First-principles data

Ag3Sn (space group Fm-3m, #225) by r²SCAN => magnetic moment 0.00 Bohr magnetons per atom
Mg4Ti2O5N (space group P-3m1) by r²SCAN => magnetic moment 0.00 Bohr magnetons per atom
Sr3Ge2O7 (space group I4/mmm, #139) by r²SCAN => magnetic moment 0.00 Bohr magnetons per atom
Fe4Pd5 (space group I4/mmm, #139) by r²SCAN => magnetic moment 1.60 Bohr magnetons per atom
POBr (space group P212121) by r²SCAN+rVV10 => magnetic moment 0.00 Bohr magnetons per atom
KBaHfWO6 (space group F-43m, #216) by r²SCAN+rVV10 => magnetic moment 0.00 Bohr magnetons per atom
Rb2PbUO6 (space group Fm-3m) by HSE06 => magnetic moment 0.00 Bohr magnetons per atom
AgTaO3 (space group R-3c) by MS2 => magnetic moment 0.00 Bohr magnetons per atom